Calculated properties

Formula & Case & Theory & Remark & H trapping energy relative to the H interstitial 7.0 Å into 4H-SiC (positive = bound), E$_{F}$ = E$_{V}$ of 4H-SiC [eV] & Energy gained by moving H from an interstitial site 7.0 Å into 4H-SiC to the bound site, E$_{F}$ at the gap centre of 4H-SiC [eV] \\
\hline
C_Si + H near the 4H-SiC/SiO$_{2}$ interface (polar faces) & 6.4 Å into the 4H-SiC from interface 2, the C face, (000-1), of 4H-SiC against SiO2 & r²SCAN & one site in one model; the passivant doesn't stay bonded at the defect; not checked against measurements & 1.52 & 1.69 \\